HSE06 run on BiAlTeO6 [Pna21] finished: theoretical band gap = 4.42 eV
DD-r²SCANH with spin-orbit coupling run on CuP3Si2 [Cc] finished: theoretical band gap = 0.90 eV
DD-r²SCANH run on C41Si39 [P-4] finished: theoretical band gap = 2.57 eV
HSE06 run on MoO48Sn16TaZr6 [P-31m] finished: theoretical band gap = 2.20 eV
DD-RSH-CAM with spin-orbit coupling run on Se12Te17 [P1] finished: theoretical band gap = 0.90 eV
HSE06 run on GeHfPt [P63mc] finished: theoretical band gap = 0.73 eV
r²SCAN run on Ag4Al4O18PdSi4Sr [I41/amd] finished: theoretical band gap = 2.26 eV
r²SCAN run on Au3Ga3Hf2K [P-6m2] finished: theoretical band gap = 0.00 eV
HSE06 run on Al16Ga7In8IrO48 [P2] finished: theoretical band gap = 2.35 eV
r²SCAN run on TaRh2 [Pnma] finished: theoretical band gap = 0.00 eV
HSE06 run on Al2CaNa2O12P2Si [Ibca] finished: theoretical band gap = 6.99 eV
r²SCAN run on Ag4LuS8Sc3 [Pm] finished: theoretical band gap = 1.73 eV
HSE06 run on Rb3SbTe3 [P213] finished: theoretical band gap = 2.44 eV
HSE06 run on CsNaBiS2 [Pc] finished: theoretical band gap = 2.29 eV
r²SCAN run on GeLi3NaO4 [I41/a] finished: theoretical band gap = 4.56 eV
HSE06 run on CaGeO6SrTi [I-4] finished: theoretical band gap = 4.64 eV